Computed values

[r2SCAN] MgSnO2 (space group P4/nmm): energy relative to the Imma order = -24.79 meV/atom